| Formula | Space group | Case | Method | Calculated largest gap near E_F [eV] | Calculated E_LUMO − E_HOMO [eV] | measured |
|---|---|---|---|---|---|---|
| 15R-ZnS | No. 160 | Te substitutional on S (site 1 of 5), substituted fraction x = 1/15 | PBEsol | 1.751 | 1.751 | undoped ZnS (sphalerite, F-43m): band gap = 3.6 eV (at Γ) |